Simulation summary

Crystal  Space group  System  Method  Result
Hf5CN4  C2/m  -  GGA-PBE  calculated band gap 0.00 eV
ordered W₀.₂₅Mo₀.₇₅S₂  #187  under biaxial strain of +2% in the (0001) plane, other dimensions fixed  PBE+D3(BJ)  lowest optical phonon at the zone centre (negative if imaginary) 20.39 cm⁻¹; mean electronic relative permittivity 12.66; long-wavelength refractive index (mean over directions) 3.558
Cd6S3Se2Te  P31m  +3% uniaxial strain along [1-100]  DFT-LDA  energy relative to the unstrained cell 3.412 meV/atom; uniaxial stress, positive in tension 1.360 GPa
Y₂Ni₂BiSb  #160  -  PET-OMat-S (machine-learned potential)  formation energy -0.78 eV per atom